Simulation summary

crystal & symmetry & theory & result \\
\hline
monoclinic SrZnGe$_2$ & #11 & r2SCAN+rVV10 & density ρ 5.73 g/cc; decomposition energy (negative if stable) 23 meV atom⁻¹; cohesive energy of the solid 3.41 eV/atom; electronic DOS g(E$_F$) 0.12 per eV per atom \\
YSc2Te & Pnma & DFT (r2SCAN) & density ρ 4.73 g/cc; decomposition energy (negative if stable) 211 meV atom⁻¹; cohesive energy of the solid 4.18 eV/atom; electronic DOS g(E$_F$) 0.66 per eV per atom \\
trigonal Zr$_3$TeCl$_7$ & #164 & r2SCAN+rVV10 & density ρ 3.68 g/cc; decomposition energy (negative if stable) -8 meV atom⁻¹; cohesive energy of the solid 4.66 eV/atom \\
tetragonal Ta$_{11}$V$_4$ & #136 & DFT (r2SCAN) & density ρ 14.24 g/cc; decomposition energy (negative if stable) 40 meV atom⁻¹; cohesive energy of the solid 7.10 eV/atom; electronic DOS g(E$_F$) 0.78 per eV per atom \\
AgZnGaSe3 & Cm & DFT (r2SCAN) & density ρ 5.49 g/cc; decomposition energy (negative if stable) 21 meV atom⁻¹; cohesive energy of the solid 3.08 eV/atom \\
cubic Mn$_{12}$Fe$_{17}$ & #217 & DFT (r2SCAN) & density ρ 7.44 g/cc; decomposition energy (negative if stable) 180 meV atom⁻¹; cohesive energy of the solid 3.89 eV/atom; electronic DOS g(E$_F$) 0.75 per eV per atom \\
tetragonal Nb$_3$Ag$_2$ & #139 & r2SCAN+rVV10 & density ρ 9.40 g/cc; decomposition energy (negative if stable) 109 meV atom⁻¹; cohesive energy of the solid 5.22 eV/atom; electronic DOS g(E$_F$) 0.65 per eV per atom \\
triclinic Na$_5$H$_7$Se$_4$O$_{18}$ & #2 & DFT (r2SCAN) & density ρ 3.02 g/cc; decomposition energy (negative if stable) -2 meV atom⁻¹; cohesive energy of the solid 3.64 eV/atom \\